{"formula": "zinc-blende CuCl", "case": "+1.5% (110) biaxial strain, out-of-plane dimension fixed", "xc": "DFT-HSE06", "computed smallest direct gap [eV]": 2.297, "expt.": "unstrained CuCl (zincblende, F-43m): band gap = 3.4 eV"}
{"formula": "WMo3S5Se3", "sg": "Pm", "case": "uniaxially strained by +3% along [010]", "xc": "PBE+rVV10L", "computed smallest direct gap [eV]": 1.313}
{"formula": "In2AlN3", "sg": "P3m1", "case": "under biaxial strain of +1% in the (0001) plane", "xc": "HSE06@PBE", "computed smallest direct gap [eV]": 1.235}
{"formula": "MgPbZrHfO6", "sg": "I-4", "xc": "DFT-PBEsol", "computed smallest direct gap [eV]": 3.121}
{"formula": "InF3", "sg": "P-3m1", "case": "on the lattice of LuF3", "xc": "DFT-HSE06", "computed smallest direct gap [eV]": 5.708, "expt.": "unstrained InF3 (R-3c): band gap = 8.2 eV"}
{"formula": "anatase HfO2", "xc": "DFT-PBE", "computed smallest direct gap [eV]": 4.677, "expt.": "HfO2 (phase not stated): smallest direct gap = 5.9 eV"}
{"formula": "Mg2TiSnO6", "sg": "R3", "xc": "DFT-HSE06", "computed smallest direct gap [eV]": 4.867}
{"formula": "SrCaZrTiO6", "sg": "F-43m", "xc": "DFT-HSE06", "computed smallest direct gap [eV]": 3.960}
{"formula": "Ag4OS", "sg": "P-43m", "xc": "DFT-PBE", "computed smallest direct gap [eV]": 0.714}
{"formula": "Mo4Te7S", "sg": "Cm", "case": "under biaxial strain of -3% in the (001) plane", "xc": "HSE06@PBE", "computed smallest direct gap [eV]": 1.175}
{"formula": "InScN2", "sg": "P3m1", "xc": "GW (G₀W₀@PBE)", "computed smallest direct gap [eV]": 1.954}
{"formula": "Ba2HfZrO6", "sg": "P4/mmm", "xc": "HSE06@PBE", "computed smallest direct gap [eV]": 5.181}
{"formula": "rutile TiO2", "case": "uniaxially strained by +4.5% along [110]", "xc": "DFT-PBE", "computed smallest direct gap [eV]": 1.948, "expt.": "unstrained TiO2 (rutile, P42/mnm): smallest direct gap = 3.2 eV"}
{"formula": "ThTi2O6", "sg": "C2/m", "case": "+3% uniaxial strain along [001]", "xc": "DFT-PBEsol", "computed smallest direct gap [eV]": 3.224}
{"formula": "SiP2O7", "sg": "P63/m", "case": "starting from the P63/m structure", "xc": "SCAN", "computed smallest direct gap [eV]": 6.741}
{"formula": "HfTiO4", "sg": "C2/m", "case": "strained +4.5% in shear between [010] and [001]", "xc": "DFT-PBEsol", "remark": "doubtful: the cells may differ in a second way, such as a distortion that only some of them made, so their differences needn't come from the stated change", "computed smallest direct gap [eV]": 2.874}
{"formula": "Zn4SnGeSi2N8", "sg": "P1", "case": "under biaxial strain of -3% in the (001) plane", "xc": "DFT (LDA)", "computed smallest direct gap [eV]": 2.174}
{"formula": "AuBS2", "sg": "I-42d", "xc": "DFT-PBE", "computed smallest direct gap [eV]": 1.552}
{"formula": "SnGeO4", "sg": "P2/c", "case": "-3.6% biaxial strain in the (100) plane", "xc": "optB88-vdW", "computed smallest direct gap [eV]": 2.132}
{"formula": "Sc2O3", "sg": "Pna21", "xc": "DFT-HSE06", "computed smallest direct gap [eV]": 6.038, "expt.": "Sc2O3 (cubic, Ia-3): band gap = 6.0 eV"}
{"formula": "2H-SiC", "xc": "DFT-PBE", "computed smallest direct gap [eV]": 3.964, "expt.": "SiC (3C, F-43m): smallest direct gap = 6.0 eV (298 K)"}
{"formula": "alpha-NaS", "case": "uniaxially strained by -2% along [1-100]", "xc": "PBE+D4", "computed smallest direct gap [eV]": 1.513}
{"formula": "PbHgTe2", "sg": "P3m1", "xc": "r²SCAN+rVV10", "computed smallest direct gap [eV]": 0.763}
{"formula": "cubic SrZrO3", "sg": "Pm-3m", "case": "5 GPa, Pmmm initial configuration", "xc": "GW (G₀W₀@LDA)", "computed smallest direct gap [eV]": 5.557}